Simulation summary

[r²SCAN on r²SCAN+rVV10 geometries] α-cristobalite SiO2(101) with 4.9 single silanols per nm², surface O atom (bonded to H and Si; donating an H bond to O; 0.3 Å below the surface's top heavy atom; one of 8 alike): Bader charge of O (ground state) = -1.46 e, Bader charge of O (with the core hole, counting its charge) = -0.85 e, range of the initial-state O 1s shifts over the like atoms (highest less lowest) = 0.15 eV
[r²SCAN on r²SCAN+rVV10 geometries] surface-hydroxylated m-HfO2(-111) (2.3 OH_t and 2.3 OH_br per nm²), O atom (in ClHHfO; bonded to H and Hf, and to Hf of the surface) of the adsorbed product of the step (O)2HfCl2* + H2O → (O)2HfCl(OH)* + HCl (earlier: HfCl4 binds at O-H and loses Cl as HCl, then the grafted group loses Cl as HCl to another O-H), adsorbed at a surface density of 0.76 × 10¹⁴ per cm² (remark: the product may have lower forms): Bader charge of O (ground state) = -1.33 e, Bader charge of O (with the core hole, counting its charge) = -0.99 e, adsorbate's gain of Bader electrons with the core hole (which overstates the charge transfer) = 0.27
[r²SCAN on r²SCAN+rVV10 geometries] hydroxylated α-Al2O3(0001) (15.3 bridging OH/nm²), surface O atom (bonded to H and Al, and to W of the adsorbate; donating 2 H bonds to O; 0.3 Å above the adsorbate-free surface's top heavy atom) beside intact adsorbed WOF4, adsorbed at a surface density of 0.73 × 10¹⁴ per cm²: Bader charge of O (ground state) = -1.45 e, Bader charge of O (with the core hole, counting its charge) = -0.94 e